{"compound": "MgCu2Sr2O2Se2", "space_group": "I4/mmm", "method": "r²SCAN", "lowest ω_opt(Γ) (< 0 if imaginary) [1/cm]": 36.43}
{"compound": "Bi2S2BrCl", "space_group": "Pmm2", "method": "rVV10", "frequency of the highest optical mode at Γ in the computed cell [1/cm]": 268.8}
{"compound": "Ga2BeTe3Se", "space_group": "P1", "method": "GGA-PBEsol", "average volume per atom [Å3/atom]": 26.3}
{"compound": "Ni-Ag compound NiAg5", "space_group": "Cmmm", "system": "+1.5% biaxial strain in the (001) plane, other dimensions held", "method": "r²SCAN", "average DOS within approximately ±0.2 eV of the Fermi level [states/eV per atom]": 0.359, "strain energy per atom [meV/atom]": 5.064, "average in-plane normal stress (+ tensile, − compressive) [GPa]": 3.247}
{"compound": "K3HfZr2Te6 (potassium hafnium zirconium telluride)", "space_group": "Cm", "method": "HSE", "E_f [eV per atom]": -1.08}
{"compound": "Hf-Ta-Ga compound HfTaGa", "space_group": "Ima2", "method": "DFT-LDA", "average DOS within approximately ±0.2 eV of the Fermi level [states/eV per atom]": 0.424}
{"compound": "Ag2Au2PtPdY2", "space_group": "C222", "method": "HSE", "E_f [eV per atom]": -0.69}
{"compound": "Zn3SSe2", "space_group": "I-4m2", "method": "Stillinger-Weber (force field)", "remark": "without LO-TO splitting", "highest-frequency Γ mode without LO–TO splitting [1/cm]": 436}
{"compound": "Cu-Au compound Cu5Au", "space_group": "P2/m", "method": "HSE", "theoretical bandgap energy [eV]": 0.00}
{"compound": "Hf3ZrPd2", "space_group": "P4mm", "method": "r²SCAN", "resistivity ρ at 300 K [micro-ohm cm]": 20.9}
{"compound": "Mg6Ga3Si2Ge", "space_group": "C2", "system": "-2.4% biaxial strain in the (001) plane", "method": "PET-OMAD-S (machine-learned potential)", "lowest ω_opt(Γ) (< 0 if imaginary) [1/cm]": 67.67}
{"compound": "Be4CdTe5", "space_group": "I-4m2", "system": "+1.6% uniaxial strain along [001]", "method": "GFN1-xTB (tight binding)", "lowest ω_opt(Γ) (< 0 if imaginary) [1/cm]": 47.38}
{"compound": "Ti3Si (titanium silicide)", "space_group": "Pm-3n", "method": "OFR2", "E_f [eV per atom]": -0.44}
{"compound": "Ga2Al2P2NSb", "space_group": "Pmm2", "method": "vdW-DF3-opt1", "average DOS within approximately ±0.2 eV of the Fermi level [states/eV per atom]": 0.109}
{"compound": "Al3InN3As", "space_group": "R3m", "method": "SCAN+rVV10", "E_f [eV per atom]": -0.71}
{"compound": "WTeCl4", "space_group": "P-1", "method": "HSE06+D3(BJ)", "remark": "doubtful", "effective mass of electrons [m0]": 1.43}
{"compound": "Zn4Mg2Se5Te", "space_group": "P3", "method": "HSE", "θ_D^el [K]": 252.4}
{"compound": "Li2SnGeBr6", "space_group": "R3", "method": "GGA-PBEsol", "D_calc [g/cc]": 4.161, "avg. NN distance r_NN [Å]": 2.668, "unit-cell parameter a [Å]": 7.048, "length of lattice vector c [Å]": 19.05, "⟨d⟩ from the Li site to its 6 NNs [Å]": 2.728}
{"compound": "Hg2SnSe2Te", "space_group": "Imm2", "method": "DFT-LDA", "remark": "doubtful: it includes the strain energy of another functional's geometry", "E_f [eV per atom]": -0.16}
{"compound": "Ir2CoNiGe8", "space_group": "I4/mmm", "method": "PET-OMat-S (machine-learned potential)", "isotropic shear modulus μ (Hill approximation) [GPa]": 28.41, "aggregate Young's modulus Y (VRH) [GPa]": 79.39, "frequency of the highest optical mode at Γ in the computed cell [1/cm]": 244.5, "mixing energy relative to IrCoGe4 and IrNiGe4 in the P4/mmm structure [meV/atom]": -2.195, "Poisson's ratio from the Hill-averaged bulk and shear moduli": 0.397, "isotropic aggregate V_P [km/s]": 4.294}
{"compound": "La2CuZnSi2", "space_group": "Amm2", "method": "HSEsol", "average DOS within approximately ±0.4 eV of the Fermi level [states/eV per atom]": 0.537}
{"compound": "Mg-Rh-Pt-Au compound MgRhPtAu", "space_group": "Pmmm", "method": "RPA@r2SCAN", "E_f [eV per atom]": -0.35}
{"compound": "perovskite-type Rh3LaB", "method": "GGA-PBEsol", "average DOS within approximately ±0.2 eV of the Fermi level [states/eV per atom]": 0.707}
{"compound": "YAlF6 (yttrium aluminum fluoride)", "space_group": "Fm-3m", "system": "-1.5% biaxial strain in the (001) plane", "method": "r²SCAN", "remark": "without LO-TO splitting", "highest-frequency Γ mode without LO–TO splitting [1/cm]": 692}